DD-RSH-CAM predicts that Er on B's site in Al7BN8 (space group Cm) (an ordered alloy) (remark: this charge state isn't settled) has a nearest-neighbor Er-N distance (charge state +1) of 2.17 Å, a displacement of Er from the lattice site in charge state +1 of 0.15 Å, a nearest-neighbor Er-N distance (charge state 0) of 2.19 Å, a displacement of Er from the lattice site in charge state 0 of 0.18 Å, a nearest-neighbor Er-N distance (charge state -2) of 2.17 Å and a displacement of Er from the lattice site in charge state -2 of 0.16 Å.